{"formula": "Zn3BeTe4", "sg": "I-42m, #121", "xc": "PBEsol", "G_VRH [GPa]": 27.44, "E_VRH [GPa]": 70.21, "single-crystal elastic constant C11 [GPa]": 77.99, "single-crystal elastic constant C12 [GPa]": 40.99, "single-crystal elastic constant C13 [GPa]": 40.80}
{"formula": "Nb2Ru3Mo4", "sg": "P-3m1", "xc": "MACE-MPA-0 (machine-learned potential)", "G_VRH [GPa]": 62.66, "E_VRH [GPa]": 174.2, "single-crystal elastic constant C11 [GPa]": 354.4, "single-crystal elastic constant C12 [GPa]": 221.8, "single-crystal elastic constant C13 [GPa]": 214.5, "single-crystal elastic constant C33 [GPa]": 373.4}
{"formula": "Cu2Cd3Ca2", "sg": "C2/m, #12", "xc": "PET-OMat-S (machine-learned potential)", "G_VRH [GPa]": 20.19, "E_VRH [GPa]": 52.95, "Poisson's ratio (Hill)": 0.311, "longitudinal sound velocity v_l (polycrystalline) [km/s]": 3.557, "polycrystalline shear wave velocity [km/s]": 1.863, "Debye temperature Θ_D from the average sound velocity [K]": 220.8}
{"formula": "InAlMn2N", "sg": "P4/mmm, #123", "xc": "SevenNet-l3i5 (machine-learned potential)", "G_VRH [GPa]": 25.16, "E_VRH [GPa]": 69.79, "single-crystal elastic constant C11 [GPa]": 199.7, "single-crystal elastic constant C12 [GPa]": 136.2, "single-crystal elastic constant C13 [GPa]": 62.30, "single-crystal elastic constant C33 [GPa]": 102.5}
{"formula": "Sr4CaO5", "sg": "C2/m, #12", "xc": "rigid-ion Morse (force field)", "G_VRH [GPa]": 45.09, "E_VRH [GPa]": 114.4, "Poisson's ratio (Hill)": 0.268, "longitudinal sound velocity v_l (polycrystalline) [km/s]": 5.447, "polycrystalline shear wave velocity [km/s]": 3.065, "Debye temperature Θ_D from the average sound velocity [K]": 400.6}
{"formula": "In4HgPd", "sg": "Fd-3m, #227", "xc": "PET-MAD-S 1.6 (machine-learned potential)", "G_VRH [GPa]": 17.30, "E_VRH [GPa]": 47.28, "largest normal-mode wavenumber at the simulation cell's Brillouin-zone center [cm-1]": 164.9, "energy relative to the ordered P4/mmm structure [meV atom⁻¹]": 3.573, "Poisson's ratio (Hill)": 0.366, "longitudinal sound velocity v_l (polycrystalline) [km/s]": 3.048}
{"formula": "PbTa2O6 (lead metatantalate)", "sg": "P4/mmm, #123", "xc": "r2SCAN", "G_VRH [GPa]": 95.53, "E_VRH [GPa]": 250.4, "single-crystal elastic constant C11 [GPa]": 445.1, "single-crystal elastic constant C12 [GPa]": 81.90, "single-crystal elastic constant C13 [GPa]": 133.1}
{"formula": "VTi4N4", "sg": "I4/m, #87", "xc": "PET-OMat-S (machine-learned potential)", "G_VRH [GPa]": 141.4, "E_VRH [GPa]": 353.6, "single-crystal elastic constant C11 [GPa]": 426.7, "single-crystal elastic constant C12 [GPa]": 157.2, "single-crystal elastic constant C13 [GPa]": 123.2, "single-crystal elastic constant C33 [GPa]": 459.2}